First-principles data

tetragonal Ba8Sr3CaN4Bi4 [I4/mmm, tetragonal]
functional: hybrid DFT (HSE06)
remark: doubtful: it includes the strain energy of another functional's geometry
E_mix (ref. Ba2SrNBi and Ba2CaNBi, both P4/mmm): 0.112 meV atom⁻¹